DFT results

HISS predicts that missing O atom near the interface of amorphous ZrO2 with amorphous Al2O3 (0.1 Å into the amorphous Al2O3 from interface 1, at a site bonded to 2 Al + 1 Zr) (remark: one site in one model; the glass itself may hold the carrier; the same calculation in HSE06 missed its lab check) has a transition level above valence band of amorphous ZrO2 (0/-1) of 5.28 eV. r2SCAN molecular dynamics gives one impact of a neutral 25 eV H atom on a-SiO2 with F (reconstructed) (incident along the normal, on a line that passes 0.56 Å from F 1.4 Å below the top and 0.92 Å from Si 2.3 Å below the top, slab at 0 K, at the moment of the greatest force on the projectile) (remark: one trajectory, not a mean; a learned potential made the glass) a force on the projectile of 93.3 eV/Å, a distance from the projectile to the nearest O atom of 0.58 Å, a depth of the projectile (below the host's highest atom, negative above it) of 2.97 Å and a kinetic energy of the projectile of 1.35 eV. DFT (r2SCAN) predicts that a nearest-neighbor Mg_Ga–Be_i pair in wurtzite GaN (charge +1, Cs symmetry, local vibrational mode: the 7th highest of 8, mostly of atoms other than the defect's Be, in a phonon gap) (remark: its lab check passed, but had no case like this) has an isotope shift of the harmonic wavenumber (²⁶Mg in place of ²⁴Mg at a Mg 2.26 Å from the defect's Be) of -4.1 cm-1. rev-vdW-DF2 predicts that the band of the bend of OH bonded to two Al and Ru (mixed with the bend of OH bonded to two Al; the highest in wavenumber of 3 such; one mode per cell) at the reacting site after the step O-H* + RuCp2 → O-Ru(C5H5)* + CpH on hydroxyl-covered (0001) face of alpha-Al2O3 with 15.3 bridged OH groups/nm² (1.4 nm² cell) (remark: such values missed their lab check in r2SCAN+rVV10; the product may have lower forms) has a harmonic wavenumber of 1092 cm-1. r2SCAN + one-dimensional multiphonon theory with HSE06 coupling predicts that Se_O in beta-Ga2O3 [C2/m] (on the O site with 3 Ga neighbours at a mean 1.91 Å, net spin 1 μB at charge +1 and 0 μB at charge 0) (remark: one charge is never the lowest (negative U); other routes probably dominate; depends on where the coupling is taken; such values missed their lab check badly, and real capture can be far faster) has a direct multiphonon capture cross-section at 300 K (electron capture at charge +1) of 6.6e-20 cm². RPBE ΔSCF on r2SCAN+rVV10 geometries predicts that a surface Ti atom (bonded to 5 N, and to N of the adsorbate; 0.2 Å above the adsorbate-free surface's top heavy atom) beside the adsorbed product of the step SiH2(NHtBu)2 → SiH2(NHtBu)* + NHtBu* on pristine TiN(100) (coverage 0.86 per nm²) (remark: its lab check passed, but had no case like this; the program warned about the relaxation's electronic state; the product may have lower forms) has a core-level Ti 2p3/2 binding-energy shift (relative to the substrate's own line) of 0.45 eV. harmonic transition-state theory on optB88-vdW//rev-vdW-DF2 gives the Si2H6* → SiH3SiH2* + H* step on the (211) facet of Ir precovered with 1.6 hfac per nm² (1.82 nm² cell, hfac: hexafluoroacetylacetonate) (remark: the same calculation in rev-vdW-DF2 missed its lab check on clean surfaces' barriers; a bond is so stretched that an adsorbate may be little more than its pieces) a log10 of the backward rate constant in s⁻¹ (300 °C, per site at unit coverages) of -11.5. r2SCAN+rVV10 on r2SCAN geometries gives Hf_i in amorphous InGaZnO4 (charge +4, mean over cells) (remark: not checked against measurements; a learned potential made the glass; a lower path may be missing) a barrier to migrate 10 Å from its lowest site of 4.49 eV. DD-r2SCAN predicts that a nearest-neighbor N_O–Zn_Ga pair in ZnGaInO4 [P2/m] (with its cations ordered, on the O site with 2 Ga + 2 Zn neighbours at a mean 2.03 Å, net spin 1 μB at charge -1 and 0 μB at charge -2) (remark: the pair isn't bound at some charges; such barriers missed their lab check, and real ones can be far lower) has a classical capture barrier from the configuration-coordinate curves (electron capture at charge -1) of 0.08 eV, a Marcus capture barrier (electron capture at charge -1) of 0.07 eV, a classical capture barrier from the configuration-coordinate curves (hole capture at charge -2) of 2.20 eV and a Marcus capture barrier (hole capture at charge -2) of 0.86 eV. ωB97X-D3(BJ) gives the homogeneous gas reaction Ti(CH3)Cl3 + H → Ti(CH2)Cl3 + H2 (abstraction by H) a reaction entropy at 298 K and 1 bar of 42.8 J/(mol K) and a zero-point contribution to the reaction enthalpy of -7.8 kJ/mol. harmonic transition-state theory on r2SCAN+rVV10//rev-vdW-DF2 predicts that the elementary step Ni(CH2CHCH2)2(ads) + H(ads) → Ni(CH2CHCH2)(ads) + CH3CHCH2(ads) on NiSi(010) (Ni/Si termination, axes b < a < c) (remark: the same calculation in rev-vdW-DF2 missed its lab check on barriers; a much lower path may exist; only an estimate, as no saddle converged) has a log10 of the forward rate constant in s⁻¹ (200 °C, per site at unit coverages) of -9.8, a log10 of the forward rate constant in s⁻¹ (300 °C, per site at unit coverages) of -5.6, a log10 of the forward rate constant in s⁻¹ (400 °C, per site at unit coverages) of -2.6 and a log10 of the backward rate constant in s⁻¹ (300 °C, per site at unit coverages) of -16.5. r2SCAN on HSE06 geometries predicts that a nearest-neighbor Ge_Zr–Si_Zr pair in monoclinic ZrO2 [P21/c] (charge +1, spin 1/2, about C1 symmetry, nucleus: Si with 4 O at 1.64 to 1.68 Å, part of the defect, 2.84 Å from the atom with the most spin) has a net spin on the atom (in its Voronoi cell) of -0.005 electrons. ωB97X-D3(BJ) gives the gas-phase protolysis RhCp(CO)2 + PH3 → Rh(PH2)(CO)2 + CpH an activation entropy at 298 K and 1 bar (from separated reactants, singlet path) of -156.2 J/(mol K) and a zero-point contribution to the activation enthalpy (from separated reactants, singlet path) of -2.5 kJ/mol. DFT (r2SCAN) gives Ga on Si's site near the interface of amorphous SiO2 on amorphous InGaZnO4 (5.7 Å into the amorphous SiO2 from interface 2, at a site bonded to 4 O) (remark: one site in one model; involves a charge at which the stack's own anions bond to each other; the same calculation in HSE06 missed its lab check) a transition level above valence band of amorphous InGaZnO4 (+1/-1) of 0.27 eV. HSE06 on r2SCAN geometries predicts that a Ga atom (bonded to 4 O; 2.84 Å from the defect) at interstitial H (charge -1; as H on metal; nearest metals Ga at 1.6 Å, Ga at 1.8 Å, Ga at 2.8 Å, In at 3.0 Å and Ga at 3.2 Å) in amorphous phase of In-Ga-Zn-O with 1:2:1 cation stoichiometry (remark: such values missed their lab check; a learned potential made the glass; usually not the lowest form at this charge) has a quadrupole coupling C_Q of ⁷¹Ga of -18.4 MHz. r2SCAN+rVV10 gives ML TiOF2 (structure type: NbOI2) (in a form with the cell's two metals shifted opposite ways, on the polar form's lattice) (remark: not checked against measurements; the polar form is unstable) an energy relative to the polar form of -40.95 meV per 8-atom cell.